We ran LAK on r2SCAN geometries on an O atom (bonded to 1 In, 1 Ga and 1 Zn; 3.03 Å from the defect) at an O vacancy (charge 0; the missing O was bonded to 1 In and 3 Zn; nearest metals Zn at 1.6 Å, Zn at 1.8 Å, In at 1.9 Å, Zn at 2.5 Å and Ga at 3.3 Å) in a-InGaZnO4 (remark: such values missed their lab check; a learned potential made the glass) and found that its ¹⁷O QCC (C_Q) is 4.38 MHz.
When BCl2* dissociation to BCl* + Cl* at the (111) surface of rhodium is calculated with rev-vdW-DF2, the transition-state Cl–B bond length for the bond being broken is 2.31 angstrom, the transition-state imaginary-mode wavenumber with immobile slab atoms, sign dropped is 253 cm^-1, the Bader charge on the adsorbate in the transition state (net) is -0.16 e and the zero-point energy correction to the forward activation energy is -0.02 eV.